Calculated properties

formula & symmetry & case & functional & remark & surface energy [J/m2] & experimental value \\
\hline
Cr$_{3}$S$_{4}$ & C2/m & (0 0 1)-oriented surface, thickness t = 5.2 Å & PBEsol & not the ground state & 1.15 & - \\
β-Si$_{3}$N$_{4}$ & - & (0001)-oriented surface, thickness t = 5.8 Å & PBE & doubtful: it includes the strain energy of another functional's geometry & 2.58 & Si3N4 (phase not stated): mean surface energy = 1.8 J/m² (clean powder surface) \\
TiSnSe & P3m1 & (11-20) surface, 8.4 Å film & LDA & doubtful: it includes the strain energy of another functional's geometry & 1.12 & - \\
LuNi$_{2}$B$_{2}$C & I4/mmm & (1 0 0)-oriented surface, thickness t = 5.1 Å & r2SCAN & doubtful: it includes the strain energy of another functional's geometry & 2.52 & - \\
L10 NiCu & - & (1 1 0)-oriented surface, thickness t = 3.4 Å & r2SCAN & - & 2.19 & - \\
Na2Ag3Cl5 & C2/m & (010) surface, 5.9 Å film & PBE+D3 & doubtful: it includes the strain energy of another functional's geometry & 0.60 & - \\
wurtzite HgTe & - & (10$\bar{1}$0)-oriented surface, thickness t = 15.9 Å & PBEsol+D3(BJ) & doubtful: it includes the strain energy of another functional's geometry & 0.34 & - \\
cuprite Cu$_{2}$O & - & (1 1 1)-oriented surface, thickness t = 7.3 Å & PBEsol & - & 0.93 & - \\
cubic AlP & - & (1 1 0)-oriented surface, thickness t = 9.7 Å & PBE & - & 0.90 & - \\
orthorhombic ZnSiN2 & Pna21 & (100) surface, 7.9 Å film & PET-MAD-S 1.6 (machine-learned potential) & - & 2.04 & - \\
CdZnS$_{2}$ & P3m1 & (11$\bar{2}$0)-oriented surface, thickness t = 7.9 Å & MS2 & doubtful: it includes the strain energy of another functional's geometry & 0.35 & - \\
rutile VO$_{2}$ & P4$_{2}$/mnm & (1 0 0)-oriented surface, thickness t = 9.1 Å & PBEsol & - & 0.71 & - \\
AgAl & R$\bar{3}$m & (10$\bar{1}$0)-oriented surface, thickness t = 4.2 Å & EAM (force field) & - & 1.14 & - \\
TaTi & Pm$\bar{3}$m & (1 1 0)-oriented surface, thickness t = 11.6 Å & rev-vdW-DF2 & doubtful: it includes the strain energy of another functional's geometry & 2.21 & - \\
NbP & I41md & (110) surface, 7.0 Å film & PET-MAD-S 1.6 (machine-learned potential) & - & 2.21 & - \\
MnNiP & Pnma & (0 1 0)-oriented surface, thickness t = 5.2 Å & PBE & - & 1.67 & - \\